DFT results

O vacancy near the interface of a HfO2 and SiO2 bilayer on Si(110), HfO2 outermost, Si-coordinated site (CN = 2) in a-SiO2, d = 0.2 Å from interface 1, upper Si(110) face in contact with SiO2; HSE06 (remark: one site in one model; a metastable level; not converged with the cell's size; this method missed its lab check); vertical transition level relative to the Si valence band maximum, q = +2 → +1: 0.42 eV; E_rel (q: +2 → +1, after the vertical transition): 0.22 eV; vertical transition level relative to the Si valence band maximum, q = +1 → +2: -0.08 eV; E_rel (q: +1 → +2, after the vertical transition): 0.28 eV; configuration coordinate displacement ΔQ for the +2/+1 transition: 2.7 amu^½ Å